DFT results

[HSE06 ΔSCF on r2SCAN geometries] AlN, defect pair of a C substitutional on N and a S substitutional on N, charge 0, atom: Al with 1 C at 1.87 Å, 2 N at 1.87 Å and 1 S at 2.23 Å, 1.9 Å from the defect (remark: such values missed their lab check, which had only other elements): Al 2p binding energy shift with respect to the pristine bulk = -0.62 eV
[r2SCAN ΔSCF on HSE06 geometries] a-Al2O3/a-InGaZn4O7 stack, Al atom (bonded to 4 O at 1.82 to 2.09 Å and 1 Zn at 2.77 Å; 1.9 Å from the defect's centre; 0.1 Å into the amorphous InGaZn4O7 from the interface) at an O vacancy (charge 0; 0.1 Å into the amorphous Al2O3 from the interface) in a stack (remark: atoms' shifts narrowly missed their lab check; one small model of the interface; includes a wider rearrangement of the stack; the frozen core made Al's shifts 12% off in test molecules): Al 2p chemical shift relative to the same atom in the absence of the defect = -0.46 eV